{"compound": "BiKSe2", "space_group": "Fdd2", "method": "r²SCAN+rVV10", "energy of formation [eV/atom]": -0.86}
{"compound": "Hf2CaSe4", "space_group": "P2/m", "method": "r²SCAN+rVV10", "energy of formation [eV/atom]": -1.66}
{"compound": "NiAs2", "space_group": "C2/c", "method": "r²SCAN+rVV10", "energy of formation [eV/atom]": -0.19}
{"compound": "Bi2YLi3Se2S4", "space_group": "P-3m1", "method": "r²SCAN+D4", "energy of formation [eV/atom]": -1.27}